Simulation summary

We ran r2SCAN on a Zn atom (bonded to 4 O; 3.60 Å from the defect) at an O vacancy (charge +2; the missing O was bonded to 1 In and 2 Ga; nearest metals In at 2.0 Å, Ga at 2.6 Å, Ga at 2.7 Å, Zn at 3.1 Å and Zn at 3.3 Å) in amorphous In-Ga-Zn oxide (In:Ga:Zn = 2:1:1) (remark: not checked against measurements; a learned potential made the glass; without the cell's charged background, about 0.2 eV higher per unit of positive charge; with the core hole its sign may differ) and found that its initial-state contribution to the Zn 1s binding energy shift from the average over Zn atoms in the defect-free film is 0.11 eV and its ΔEB(Zn 1s, initial state) with respect to the same site in the defect-free cell is 0.11 eV.